{"compound": "Ga2AlP2Sb", "space_group": "No. 44", "method": "DD-RSH-CAM", "computed band gap E_g [eV]": 1.37}
{"compound": "Rh5Au4", "space_group": "No. 139", "method": "PBEsol+DMFT", "maximum long-time d-shell magnetic moment in the paramagnetic phase [μ_B]": 0.310, "instantaneous d-shell moment (maximum over sites) [μ_B]": 1.303, "mass enhancement m*/m": 1.344}
{"compound": "BeZn2O3", "space_group": "No. 44", "method": "MACE-MPA-0+D3(BJ) (machine-learned potential)", "V/N [Å³ per atom]": 10.1}
{"compound": "Co5In", "space_group": "No. 189", "method": "SevenNet-0 (machine-learned potential)", "elastic tensor component C44 [GPa]": 55.82, "Voigt-Reuss-Hill Poisson ratio ν_VRH": 0.338, "isotropic aggregate V_P [km/s]": 4.302, "speed of sound (shear waves, polycrystal) [km/s]": 2.127, "θ_D from the mean sound velocity [K]": 306.0}